* Ag2 In1 La1 O4 (space group P-3m1, no. 164): PET-OMAD-S+D3(BJ) (machine-learned potential) Hill shear modulus 10.76 GPa, Young's modulus E in the Hill approximation 31.12 GPa, stiffness matrix element C11 100.8 GPa, stiffness matrix element C12 72.52 GPa, stiffness matrix element C13 87.27 GPa, stiffness matrix element C33 237.1 GPa
* Al3 As4 Ga2 In1 Sb2 (space group Cm, no. 8): PET-OMat-S (machine-learned potential) Hill shear modulus 30.78 GPa, Young's modulus E in the Hill approximation 77.55 GPa, max. Γ phonon freq. (computed cell) 339.8 1/cm, energy relative to the composition-weighted average of In<sub>3</sub>Al<sub>3</sub>As<sub>4</sub>Sb<sub>2</sub> and Ga<sub>3</sub>Al<sub>3</sub>As<sub>4</sub>Sb<sub>2</sub> in their Cm forms 0.703 meV per atom, ν<sub>VRH</sub> 0.260, calculated Vickers hardness (empirical relation) 4.648 GPa
* chalcopyrite CuBS<sub>2</sub>: DFT-PBEsol Hill shear modulus 67.35 GPa, Young's modulus E in the Hill approximation 171.8 GPa, stiffness matrix element C11 191.1 GPa, stiffness matrix element C12 98.70 GPa, stiffness matrix element C13 97.31 GPa, stiffness matrix element C33 180.3 GPa
* As2 Ga5 P3 (space group Imm2, no. 44): PET-OMAD-S (machine-learned potential) Hill shear modulus 41.68 GPa, Young's modulus E in the Hill approximation 104.8 GPa, ν<sub>VRH</sub> 0.257, calculated Vickers hardness (empirical relation) 6.294 GPa, speed of sound (longitudinal, polycrystalline) 5.230 km/s, polycrystalline transverse sound velocity 2.992 km/s
* gamma′-TiNi<sub>3</sub>: DFT (r2SCAN) Hill shear modulus 105.6 GPa, Young's modulus E in the Hill approximation 271.5 GPa, stiffness matrix element C11 314.1 GPa, stiffness matrix element C12 159.5 GPa, stiffness matrix element C44 130.1 GPa, ν<sub>VRH</sub> 0.286
* Cr2 In1 (space group I4/mmm, no. 139): PET-OMat-S (machine-learned potential) Hill shear modulus 66.20 GPa, Young's modulus E in the Hill approximation 157.7 GPa, stiffness matrix element C11 175.3 GPa, stiffness matrix element C12 22.24 GPa, stiffness matrix element C13 64.10 GPa, stiffness matrix element C33 116.2 GPa
* Co2 Mn1 (space group Fd-3m, no. 227): SevenNet-0 (machine-learned potential) Hill shear modulus 35.93 GPa, Young's modulus E in the Hill approximation 97.76 GPa, stiffness matrix element C11 145.7 GPa, stiffness matrix element C12 102.3 GPa, stiffness matrix element C44 50.35 GPa, ν<sub>VRH</sub> 0.360
* Cd1 Mg2 S3 Se1 Zn1 (space group Cm, no. 8): PET-OMAD-S (machine-learned potential) Hill shear modulus 18.85 GPa, Young's modulus E in the Hill approximation 51.04 GPa, max. Γ phonon freq. (computed cell) 342.1 1/cm, energy relative to the composition-weighted average of Mg<sub>2</sub>CdZnSe<sub>4</sub> and Mg<sub>2</sub>CdZnS<sub>4</sub> in their I-42m forms 3.693 meV per atom, ν<sub>VRH</sub> 0.354, speed of sound (longitudinal, polycrystalline) 4.796 km/s
* SrPtO3 (space group Cmcm): DFT (r2SCAN) Hill shear modulus 76.30 GPa, Young's modulus E in the Hill approximation 197.9 GPa, ν<sub>VRH</sub> 0.297, speed of sound (longitudinal, polycrystalline) 5.495 km/s, polycrystalline transverse sound velocity 2.952 km/s
* B2 Ru3 Sc1 (space group P6/mmm, no. 191): PET-OMat-S (machine-learned potential) Hill shear modulus 83.25 GPa, Young's modulus E in the Hill approximation 222.9 GPa, stiffness matrix element C11 308.5 GPa, stiffness matrix element C12 211.5 GPa, stiffness matrix element C13 154.4 GPa, stiffness matrix element C33 417.6 GPa
* As1 In4 N1 P2 (space group Cm, no. 8): MACE-MPA-0 (machine-learned potential) Hill shear modulus 26.39 GPa, Young's modulus E in the Hill approximation 70.37 GPa, ν<sub>VRH</sub> 0.333, calculated Vickers hardness (empirical relation) 3.985 GPa, speed of sound (longitudinal, polycrystalline) 4.475 km/s, polycrystalline transverse sound velocity 2.238 km/s
* TaSi4C5 (space group P3m1): PET-OMat-S (machine-learned potential) (remark: doubtful: the cell is unstable against strain in DFT) Hill shear modulus 126.3 GPa, Young's modulus E in the Hill approximation 313.3 GPa, stiffness matrix element C11 417.6 GPa, stiffness matrix element C12 97.38 GPa, stiffness matrix element C13 78.63 GPa, stiffness matrix element C33 466.7 GPa
* Ag1 Ca2 Cu1 La2 P4 (space group Cm, no. 8): DFT-PBEsol Hill shear modulus 27.01 GPa, Young's modulus E in the Hill approximation 70.73 GPa, ν<sub>VRH</sub> 0.309, speed of sound (longitudinal, polycrystalline) 4.609 km/s, polycrystalline transverse sound velocity 2.422 km/s
* Hf2ZrTiO8 (space group Cmm2): DFT-PBEsol Hill shear modulus 104.2 GPa, Young's modulus E in the Hill approximation 270.3 GPa, ν<sub>VRH</sub> 0.298, speed of sound (longitudinal, polycrystalline) 7.069 km/s, polycrystalline transverse sound velocity 3.793 km/s
* Ca1 Pt2 Zn3 (space group P6/mmm, no. 191): PET-MAD-S 1.6 (machine-learned potential) Hill shear modulus 48.89 GPa, Young's modulus E in the Hill approximation 127.2 GPa, stiffness matrix element C11 136.9 GPa, stiffness matrix element C12 63.16 GPa, stiffness matrix element C13 92.83 GPa, stiffness matrix element C33 244.7 GPa
* Be1 S4 Zn3 (space group I-42m, no. 121): MACE-MPA-0 (machine-learned potential) Hill shear modulus 38.70 GPa, Young's modulus E in the Hill approximation 99.42 GPa, stiffness matrix element C11 108.5 GPa, stiffness matrix element C12 61.03 GPa, stiffness matrix element C13 61.60 GPa, stiffness matrix element C33 106.6 GPa
* Al1 As1 Ga3 P2 Sb1 (space group Pmm2, no. 25): DFT-PBEsol Hill shear modulus 42.29 GPa, Young's modulus E in the Hill approximation 106.0 GPa, max. Γ phonon freq. (computed cell) 397.8 1/cm, energy relative to the composition-weighted average of Ga<sub>4</sub>P<sub>2</sub>AsSb and Al<sub>4</sub>P<sub>2</sub>AsSb in their Pmm2 forms -6.354 meV per atom, ν<sub>VRH</sub> 0.253, calculated Vickers hardness (empirical relation) 6.385 GPa
* As1 La1 N1 Zn1 (space group R3m, no. 160): MACE-MPA-0 (machine-learned potential) (remark: doubtful: it relaxed to a cell whose proportions differ from the given one's by over 8%) Hill shear modulus 10.41 GPa, Young's modulus E in the Hill approximation 29.52 GPa, stiffness matrix element C11 69.42 GPa, stiffness matrix element C12 61.46 GPa, stiffness matrix element C13 45.55 GPa, stiffness matrix element C33 93.69 GPa
* Cd1 Hg2 S3 (space group I-4m2, no. 119): DFT (LDA) Hill shear modulus 16.75 GPa, Young's modulus E in the Hill approximation 46.42 GPa, stiffness matrix element C11 96.46 GPa, stiffness matrix element C12 45.02 GPa, stiffness matrix element C13 61.43 GPa, stiffness matrix element C33 78.86 GPa
* Al3 Os4 Si1 (space group P4/mmm, no. 123): PET-OMat-S (machine-learned potential) Hill shear modulus 108.9 GPa, Young's modulus E in the Hill approximation 283.6 GPa, stiffness matrix element C11 364.6 GPa, stiffness matrix element C12 183.4 GPa, stiffness matrix element C13 179.4 GPa, stiffness matrix element C33 340.1 GPa
* TiAs2O6Br2 (space group P-3): HSE06+D3(BJ) Hill shear modulus 32.75 GPa, Young's modulus E in the Hill approximation 82.35 GPa, stiffness matrix element C11 127.5 GPa, stiffness matrix element C12 31.11 GPa, stiffness matrix element C13 43.84 GPa, stiffness matrix element C33 54.91 GPa
* La2RhCuC (space group P4/mmm): PET-MAD-S 1.6 (machine-learned potential) Hill shear modulus 34.37 GPa, Young's modulus E in the Hill approximation 92.47 GPa, stiffness matrix element C11 172.2 GPa, stiffness matrix element C12 46.33 GPa, stiffness matrix element C13 46.45 GPa, stiffness matrix element C33 297.9 GPa
* Hg2 S1 Se4 Te1 Zn4 (space group Cm, no. 8): DFT-PBEsol Hill shear modulus 21.16 GPa, Young's modulus E in the Hill approximation 56.39 GPa, ν<sub>VRH</sub> 0.332, speed of sound (longitudinal, polycrystalline) 3.634 km/s, polycrystalline transverse sound velocity 1.821 km/s, Debye temperature from elastic wave velocities 208.9 K
* C1 Ga1 Li1 (space group F-43m, no. 216): PET-OMat-S+D3(BJ) (machine-learned potential) Hill shear modulus 126.9 GPa, Young's modulus E in the Hill approximation 280.6 GPa, stiffness matrix element C11 331.4 GPa, stiffness matrix element C12 12.20 GPa, stiffness matrix element C44 108.8 GPa, ν<sub>VRH</sub> 0.106